## Mo2C in Pbcn, No. 60, Fe_i center
optB86b-vdW on r²SCAN geometries results
μ(Fe): 0.3 μB

## Ta2AlC in P63/mmc, No. 194, Fe_Al center
r²SCAN results
μ(Fe): 2.88 μB
relaxation volume ΔV_rel: -0.1 Å3
shortest iron-tantalum distance: 2.84 Å
shortest iron-aluminum distance: 2.99 Å

## Ti in P63/mmc, Fe migration by the vacancy mechanism, on Ti's site, paired with a vacancy of Ti
optB86b-vdW on r²SCAN geometries results
μ(Fe) at the transition state: 1.82 μB